Simulation summary

1. Ba2WO5 [Pnma, no. 62], (0 0 1)-oriented surface, terminated by Ba over O, from the bulk band edges: DFT-HSE06 ionization potential (IP) 4.69 eV
2. Cu2ZnSiSe3S [Cm, no. 8], (0 0 1)-oriented surface, terminated by a half layer of Cu over 2 Se, from the bulk band edges: DFT-r2SCAN ionization potential (IP) 4.58 eV
3. BaPr2MnS5 [I4/mcm, no. 140], (1 0 1)-oriented surface, terminated by Pr over S, from the bulk band edges: DFT-HSE06 (remark: 4f levels left out) ionization potential (IP) 4.69 eV
4. Ti3SnO8 [Immm, no. 71], (0 1 0)-oriented surface, terminated by 2 O over Ti3SnO4, from the bulk band edges: DFT-r2SCAN ionization potential (IP) 7.79 eV
5. AgIn5Te8 [P-42m], (101) surface, ending in 2 Te over 2 In, from the bulk band edges: DFT-HSE06 ionization potential (IP) 5.60 eV
6. ZrP2S6 [P42/m, no. 84], (1 0 1)-oriented surface, terminated by 2 S over S, from the bulk band edges: DFT-r2SCAN ionization potential (IP) 6.42 eV
7. ordered Mg0.5Cd0.5S [P-4m2, no. 115], (1 1 4)-oriented surface, terminated by MgCdS2 over MgCdS2, from the bulk band edges: DFT-HSE06 ionization potential (IP) 6.83 eV
8. HfGe2O6 [C2/c, no. 15], (1 0 0)-oriented surface, terminated by O over Hf, from the bulk band edges: DFT-HSE06 ionization potential (IP) 9.12 eV
9. ZrSnS3 [Pnma, no. 62], (1 0 0)-oriented surface, terminated by Sn over S (out of ZrS), S, Zr (out of ZrS) and S, from the bulk band edges: r²SCAN+rVV10 ionization potential (IP) 5.02 eV
10. BaAl4S7 [Pmn21, no. 31], (0 1 0)-oriented surface, terminated by Ba (out of BaS3) over 3 S (out of BaS3) and 2 Al, from the bulk band edges: DFT-r2SCAN ionization potential (IP) 4.49 eV
11. Rb2WS4 [Pnma, no. 62], (1 0 1)-oriented surface, terminated by Rb over 2 S and S, from the bulk band edges: r²SCAN+rVV10 ionization potential (IP) 5.19 eV
12. K2Mn3S4 [P2/c, no. 13], (0 0 1)-oriented surface, terminated by a half layer of KMn over S, from the bulk band edges: DFT-r2SCAN ionization potential (IP) 3.76 eV
13. distorted perovskite CaHfS3, (0 1 0)-oriented surface, terminated by CaS over S, from the bulk band edges: DFT-r2SCAN ionization potential (IP) 4.91 eV
14. ordered Hg0.5Cd0.5Se [Cm, no. 8], (3 0 -1)-oriented surface, terminated by a half layer of HgCdSe2 over HgCdSe2, from the bulk band edges: DFT-HSE06 ionization potential (IP) 6.12 eV
15. BeCdSn2As4 [I-42m, no. 121], (1 1 0)-oriented surface, terminated by a half layer of As over BeCdAs2, from the bulk band edges: DFT-HSE06 ionization potential (IP) 5.25 eV
16. CaFeOSe [Cmc21, no. 36], (1 1 0)-oriented surface, terminated by CaSe over CaSe, from the bulk band edges: DFT-HSE06 ionization potential (IP) 5.09 eV
17. K2Pb(OH)6 [R-3, no. 148], (0001)-oriented surface, terminated by 3 H over 3 O, from the bulk band edges: DFT-HSE06 ionization potential (IP) 6.33 eV
18. Lu4Zr3O12 [P1, no. 1], (1 -3 2)-oriented surface, terminated by Lu4Zr3O11 over O, from the bulk band edges: DFT-r2SCAN ionization potential (IP) 5.79 eV
19. double perovskite Ca2CoWO6, (0 0 1)-oriented surface, terminated by 2 O over CoW, from the bulk band edges: r²SCAN+U ionization potential (IP) 6.09 eV
20. ordered BeTe0.6Se0.4 [I-4m2, no. 119], (1 0 0)-oriented surface, terminated by Be5Te3Se2 over Be5Te3Se2, from the bulk band edges: DFT-r2SCAN ionization potential (IP) 5.49 eV
21. α-Li2O, (1 1 1)-oriented surface, terminated by Li over O, from the bulk band edges: DFT-r2SCAN ionization potential (IP) 4.12 eV
22. SrSc2O4 [Pnma, no. 62], (1 0 1)-oriented surface, terminated by a half layer of O over Sc, from the bulk band edges: DFT-HSE06 ionization potential (IP) 6.90 eV
23. ordered Hg0.5Cd0.5Te [P-4m2, no. 115], (0 0 1)-oriented surface, terminated by a half layer of Hg over Te, from the bulk band edges: r²SCAN+rVV10 ionization potential (IP) 5.12 eV
24. wurtzite InSb [P63mc], (21-30) surface, ending in InSb over InSb, from the bulk band edges: DFT-HSE06 ionization potential (IP) 4.73 eV; vs measured: InSb (F-43m): ionisation energy = 4.77 eV (photothreshold)
25. lammerite (Cu3(AsO4)2), (1 0 0)-oriented surface, terminated by Cu over a half layer of O and O, from the bulk band edges: DFT-HSE06 ionization potential (IP) 7.48 eV
26. NaNbS2 [P63/mmc], (0001) surface, ending in half a plane of Na over S, from the bulk band edges: DFT-HSE06 (remark: The ionisation energy lies outside the usual range, so it may be wrong) ionization potential (IP) 1.72 eV
27. Sr3Cu2Sc2O5S2 [I4/mmm, no. 139], (1 0 1)-oriented surface, terminated by ScO over O, from the bulk band edges: DFT-HSE06 ionization potential (IP) 4.52 eV
28. rocksalt CsF [Fm-3m, no. 225], (2 1 0)-oriented surface, terminated by a half layer of CsF over CsF, from the bulk band edges: DFT-HSE06 ionization potential (IP) 6.72 eV
29. Te2SO7 [Pmn21, no. 31], (0 1 0)-oriented surface, terminated by O over S (out of SO2), 2 O (out of SO2), O and 2 Te, from the bulk band edges: r²SCAN+rVV10 ionization potential (IP) 8.79 eV
30. ordered Mg0.4Zn0.6Se0.2S0.8 [I-4m2, no. 119], (1 0 0)-oriented surface, terminated by Mg2Zn3SeS4 over Mg2Zn3SeS4, from the bulk band edges: DFT-r2SCAN ionization potential (IP) 6.45 eV
31. zincblende MgTe, (1 1 0)-oriented surface, terminated by MgTe over MgTe, from the bulk band edges: r²SCAN+rVV10 ionization potential (IP) 6.13 eV
32. Nb3Cl8 [P-3m1, no. 164], (0001)-oriented surface, terminated by 3 Cl over Cl, from the bulk band edges: DFT-HSE06 ionization potential (IP) 5.17 eV